Calculated properties

1. ZrNbHfCN2 (Pmmn), superlattice with a 2 + 2 repeat: PET-OMat-S (machine-learned potential) volume 11.9 Å³ per atom
2. CoFe (P-6m2): RPBE density of states within about 0.4 eV of the Fermi level 1.695 states/eV per atom, spin polarisation near the Fermi level 27.68 %
3. ScInGaN3 (Cm): DFT (PBE) volume 14.0 Å³ per atom
4. TaMoW6 (R-3m), 2 + 2 superlattice: revTPSS density of states within about 0.4 eV of the Fermi level 0.427 states/eV per atom
5. LiGaSeS (P2/m), 1 + 1 superlattice: DFT (PBEsol) mean electron effective mass 0.51 electron masses
6. ordered Sn0.5Ge0.5SSe0.75Te0.25 (P3m1), superlattice with a 2 + 2 repeat: DFT-LDA density of states within about 0.4 eV of the Fermi level 0.289 states/eV per atom
7. ordered Zn0.5Cd0.5Se0.5Te0.5 (P3m1), superlattice with a 4 + 4 repeat: DFT (PBEsol) (remark: doubtful: the gap is so narrow that the bands may be crossed or inverted) calculated band gap 0.04 eV
8. CoNiGe4 (R-3m): r2SCAN meta-GGA volume 14.9 Å³ per atom
9. Ti4Si2PbGe (Pmmm), superlattice with a 1 + 1 repeat: DFT (PBE) (remark: doubtful: the cell's symmetry or starting geometry may have kept it from a lower structure) mean distance from Pb to its 12 nearest neighbours 2.970 Å
10. VS2, sheet: HSE06 hybrid DFT net magnetic moment 0.33 μB per atom
11. Au3CuSb4 (P2/m): DFT (PBE) volume 23.3 Å³ per atom
12. ScInO3 (P63/mmc): DFT (PBEsol) lattice constant a 3.431 Å, lattice constant c 12.54 Å, density 5.399 g/cm³, mean distance to the nearest neighbour 2.082 Å, mean distance from Sc to its 5 nearest neighbours 2.032 Å